First-principles data

| crystal | space group | system | theory | remark | surface energy σ [J/m²] |
|---|---|---|---|---|---|
| Li2HfN2 | #164 | (10-11) surface plane, d_slab = 7.5 Å | PW91 | - | 2.04 |
| SnGeO4 | Cmmm | (100) surface, 13.1 Å film | PBE | - | 0.96 |
| AuCuSn2 | P-3m1 | (11-20) surface, 8.5 Å film | PET-OMAD-S (machine-learned potential) | - | 0.86 |
| PdNiSi2 | #31 | (010) surface plane, d_slab = 5.3 Å | LDA | - | 2.06 |
| ordered Sc0.75In0.25N | #12 | (010) surface plane, d_slab = 4.9 Å | PET-OMat-S+D3(BJ) (machine-learned potential) | - | 2.97 |
| ReRu | #164 | (10-10) surface plane, d_slab = 9.5 Å | PET-OMat-S (machine-learned potential) | - | 2.81 |
| γ-lithium aluminium oxide | - | (001) surface plane, d_slab = 7.8 Å | LDA | doubtful: it includes the strain energy of another functional's geometry | 1.84 |
| Fe5CoNi4 | P2/m | (110) surface, 4.3 Å film | MEAM (force field) | - | 2.19 |
| ordered W0.5Mo0.5Ge0.5Si1.5 | #38 | (010) surface plane, d_slab = 4.6 Å | PBEsol | - | 2.24 |
| ZnO (zinc monoxide) | #216 | (110) surface plane, d_slab = 11.3 Å | PBEsol | - | 1.05 |
| ordered Sn0.5Ge0.25Si0.25O2 | #35 | (100) surface plane, d_slab = 9.6 Å | RPBE | - | 0.78 |
| CsCl-type TaW | - | (110) surface plane, d_slab = 4.6 Å | r2SCAN | doubtful: it includes the strain energy of another functional's geometry | 3.08 |